When Ba2PdGa3 in Pmm2, #25 is calculated with r2SCAN meta-GGA, the electrons per atom (filled shells, Ba 5p) is 5.9, the band centre from the Fermi level (filled shells, Ba 5p) is -13.69 eV, the electrons per atom (filled shells, Pd 4d) is 9.5, the band centre from the Fermi level (filled shells, Pd 4d) is -2.83 eV, the electrons per atom (filled shells, Ga 4s) is 1.3 and the band centre from the Fermi level (filled shells, Ga 4s) is -6.10 eV.